anatase TiO2, Al-on-Ti substitution
functional: G₀W₀@r²SCAN + r²SCAN relaxation energies
remark: a charge may not be stable; the carriers may be the host's own; the host's gap is unsure; the carriers probably lie mostly on the host's atoms; not converged with the cell's size; not checked against measurements
(+2/+3) charge transition level above the VBM: -0.05 eV

amorphous In-Ga-Zn-O (In:Ga:Zn = 1:2:1), Ga atom (bonded to 4 O; 2.66 Å from the defect) at an O vacancy holding one H (charge -1; as H on metal; the missing O was bonded to 1 In and 2 Ga; nearest metals Ga at 1.9 Å, In at 2.5 Å, Ga at 2.7 Å, In at 3.0 Å and In at 3.6 Å)
functional: r2SCAN
remark: not checked against measurements; a learned potential made the glass; metals trap two of the electrons, and in HSE06 such forms are almost never as stable as charge +1; includes a lasting rearrangement of the glass; without the cell's charged background, about 0.2 eV higher per unit of positive charge; with the core hole its sign may differ
initial-state chemical shift of the Ga 1s binding energy from its mean in the defect-free film: 0.73 eV
initial-state Ga 1s core-level binding energy shift relative to the same atom in the defect-free structure: 0.42 eV

wurtzite AlN with 25% La on the cation sublattice, the La atoms filling neighboring basal planes in turn, variable-cell relaxation to zero stress, Al36La12N48 supercell
functional: LDA
remark: the same calculation in r2SCAN+rVV10 missed its lab check; the cell is held, and may deform if free
ordinary component of the high-frequency dielectric tensor, E ⊥ c: 7.72
ε_∞ parallel to c: 6.18

gaseous WFCl, name: chlorofluorotungsten
functional: ωB97M-V//ωB97X-D3(BJ)
remark: a ground state's spin is unsure
W 6s AO contribution to the excess-electron MO (optimized anion): 66 %
W 5d AO contribution to the excess-electron MO (optimized anion): 31 %
root-mean-square radius of the excess electron's orbital at the optimized anion geometry: 2.0 Å

hydroxylated m-HfO2(-111) with terminal and bridging OH coverages of 2.3 and 2.3 nm⁻², C atom (bonded to 3 H and N; one of 6 alike) of intact adsorbed HfCp(NMe2)3, adsorbed at an areal density of 0.76/nm²
functional: PBEsol ΔSCF on r²SCAN+rVV10 geometries
remark: its lab check passed, but had no case like this
C 1s core-electron binding energy (CEBE) from the adsorbate-free substrate's vacuum level on a scale anchored to one measured line: 290.44 eV

gaseous MoH2F4, name: tetrafluorodihydridomolybdenum
functional: ωB97X-D3(BJ)
∠H–Mo–H: 59 degrees

amorphous In-Ga-Zn oxide (In:Ga:Zn = 2:1:1), O atom (bonded to 2 In and 1 Zn; 2.82 Å from the defect) at an O vacancy holding one H (charge +1; as H on metal; the missing O was bonded to 1 In, 1 Ga and 1 Zn; nearest metals Ga at 1.8 Å, In at 2.3 Å, Zn at 2.6 Å, Ga at 3.3 Å and Zn at 3.5 Å)
functional: LAK on r²SCAN geometries
remark: such values missed their lab check; a learned potential made the glass
nuclear quadrupole coupling constant C_Q of ¹⁷O: 4.73 MHz

the gas-phase dissociation SeO2Br2⁻ → SeOBr2 + O⁻
functional: ωB97M-V//ωB97X-D3(BJ)
remark: not checked against measurements
dissociation energy D_0: 4.52 eV

an isolated pair of neutral Ar and Sb atoms, lowest electronic state found, spin-unrestricted
functional: scalar-relativistic r²SCAN
N_α − N_β at R = 1.2 Å: 1
N_α − N_β at R = 1.3 Å: 1
N_α − N_β at R = 1.4 Å: 1
N_α − N_β at R = 1.5 Å: 1
N_α − N_β at R = 1.6 Å: 1
N_α − N_β at R = 1.8 Å: 1

Ga_S in free-standing monolayer 2H-WS2
functional: HSE06
remark: such values missed their lab check
(-2/-1) charge transition level above the VBM: 2.85 eV
(-2/-1) charge transition level below the CBM: -0.49 eV
(-1/-2) charge transition level relative to the vacuum level: -3.26 eV

the gas-phase reaction CH3CH(CH3)OH → CH3CHCH2 + H2O
functional: PBE0-D3(BJ)
imaginary frequency of the transition state (magnitude): 1970 1/cm
C-H bond length in the transition state (breaking bond): 1.385 Å
C-O bond length in the transition state (breaking bond): 1.909 Å
d_TS(O-H), forming bond: 1.271 Å

Ga1 N1, Nb-on-Ga substitution, μ_tot(q = +2) = 0 μB, μ_tot(q = +1) = 1 μB
functional: r2SCAN
remark: such barriers missed their lab check, and real ones can be far lower
height of the crossing point above the initial-state minimum in the configuration coordinate diagram, electron capture at q = +2: 0.01 eV
Marcus barrier height for electron trapping at the defect with charge +2: 0.01 eV
classical activation energy for hole capture at charge +1, from the CC diagram: 0.71 eV
Marcus barrier for valence-band hole capture by the +1 charge state: 0.73 eV

gas-phase dissociation Si(nPr)(OMe)2 → Si(nPr)(OMe) + OCH3
functional: B2GP-PLYP-D3(BJ)//ωB97X-D3(BJ)
remark: not checked against measurements
energy required to break the bond at T = 0 K: 3.41 eV

4H-polytype SiC, (000-1) surface with bilayer steps, remaining dangling bonds terminated by H, reaction N2(g) → N2* (addition to dangling bonds; one N atom bonds to each site) at an atom of a step's edge and the lower terrace's nearest (bare Si and bare C), slab model with a 2.62 nm² lateral cell
functional: RPBE//r²SCAN+rVV10
remark: r2SCAN+rVV10 missed its lab check on barriers; a barrierless path may exist
activation energy from the adsorbed state: 0.18 eV
relative energy of the transition state (zero = separated reactants): 0.23 eV
activation energy of the reverse reaction: 0.34 eV
effective energy barrier (largest climb from any state to any later state on the path): 0.23 eV

grain boundary self-diffusion along the (11-24)[1-100] symmetric tilt boundary in hcp Ru
functional: PBEsol
remark: the same calculation in r2SCAN missed its lab check
vacancy migration barrier along [1-100] (Ru vacancy): 1.75 eV
vacancy migration barrier along [22-4-3] (Ru vacancy): 1.43 eV
Ru self-interstitial migration energy along [1-100]: 2.07 eV
Ru self-interstitial migration energy along [22-4-3]: 1.43 eV

dissociation of Al(N(CH3)2)3Cl* into Al(N(CH3)2)2Cl* and N(CH3)2* on Al/Co-terminated CoAl(110)
functional: RPBE//rev-vdW-DF2
remark: the program warned about an electronic state
E_a from the adsorbed reactant: 0.52 eV

reaction Si(OH)(CH3)2(OSi(OH)3) + H2O → Si(OH)2(CH3)2 + Si(OH)4 in aqueous solution, non-ionized species at 1 mol·L⁻¹ in pure water, solvent not modeled explicitly
functional: ωB97M-V/C-PCM//B3LYP-D4
remark: checked against only a few measurements
Gibbs free energy of reaction at 25 °C: 3.8 kJ mol⁻¹

Cu(111) slab, initially bare, with S surface coverage of 9.1 atoms per square nanometre, removal of one surface atom as Cu(g), periodic surface cell, 0.66 nm² in area
functional: rev-vdW-DF2//r²SCAN+rVV10
remark: not checked against measurements; a rebuilt layer, which a real surface needn't reach; an upper bound
energy of removal at the most favourable site found, using surface ligands where any are needed: 3.61 eV

solid Cu(thd)2, crystalline molecular solid, P21/c symmetry, primitive-cell Z = 2
functional: rev-vdW-DF2
remark: this method missed its lab check on differences between like compounds
zero-point energy change on sublimation: -2.5 kJ mol⁻¹

amorphous In-Zn oxide (In:Zn = 2:1), In atom (neighbours O at 2.07, 2.08, 2.11, 2.27 and 2.35 Å; nearest metal In at 2.94 Å; 2.29 Å from the defect) at an O vacancy (charge +1; the missing O was bonded to 4 In; nearest metals In at 2.0 Å, In at 2.3 Å, In at 2.4 Å, In at 2.8 Å and Zn at 3.7 Å)
functional: HSE06 on r²SCAN geometries
remark: a learned potential made the glass; the structure isn't a minimum in HSE06; it may ionize in a larger cell; this form is never the stable one in HSE06
s-orbital spin population in the atom's PAW sphere: 0.002 electrons
p-projected spin density integrated over the atomic PAW sphere: 0.003 electrons
d component of the site-projected spin magnetisation (PAW sphere): 0.003 electrons

amorphous In-Ga-Zn-O (In:Ga:Zn = 1:3:6), 42 Zn atoms, sample 4, generated by quenching, no defect introduced
functional: r2SCAN
remark: not checked against measurements; a learned potential made the glass
mean initial-state Zn 1s BE shift of the 33 atoms with 4 O nearest neighbors (vs. the overall Zn mean): 0.02 eV
mean initial-state Zn 1s BE shift of the 7 atoms with 5 O nearest neighbors (vs. the overall Zn mean): -0.11 eV

amorphous In-Zn oxide (In:Zn = 1:3), Zn atom (neighbours O at 1.93, 1.95 and 1.98 Å; nearest metal Zn at 2.85 Å; 1.58 Å from the defect) at an O vacancy (charge +1; the missing O was bonded to 1 In and 3 Zn; nearest metals Zn at 1.6 Å, In at 2.1 Å, Zn at 2.1 Å, Zn at 2.5 Å and Zn at 3.1 Å)
functional: LAK on r²SCAN geometries
remark: a learned potential made the glass; it may ionize in a larger cell; this form is never the stable one in HSE06
s-orbital spin population in the atom's PAW sphere: 0.033 electrons
p-projected spin density integrated over the atomic PAW sphere: 0.035 electrons
d component of the site-projected spin magnetisation (PAW sphere): 0.009 electrons

gas-phase formation of InCl2I and AlClI2 from InCl3 and AlI3 via ligand exchange
functional: ωB97X-D3(BJ)
298 K reaction entropy at 1 bar: 18.5 J/(mol K)
zero-point energy difference (products minus reactants): 0.3 kJ mol⁻¹

amorphous InGaZnO4 of low density (5.24 g/cm³), Ga atom (bonded to 4 O; 3.77 Å from the defect) at an O vacancy holding one H (charge -1; as H on metal; the missing O was bonded to 1 In, 1 Ga and 1 Zn; nearest metals Zn at 1.6 Å, Ga at 2.1 Å, In at 2.7 Å, In at 3.6 Å and In at 3.7 Å)
functional: r2SCAN
remark: such values missed their lab check; a learned potential made the glass; metals trap two of the electrons, and in HSE06 such forms are almost never as stable as charge +1; includes a lasting rearrangement of the glass
C_Q(⁷¹Ga): -14.9 MHz
EFG asymmetry parameter η: 0.82